Computed values

optB88-vdW gives v_Zn^{0} (6-fold site) in Sr-Zn-Ga compound Sr3Zn8Ga3 (space group P-1) (28-atom cell, from the pure elements) (remark: doubtful: it includes the strain energy of another functional's geometry) a formation energy of 0.69 eV.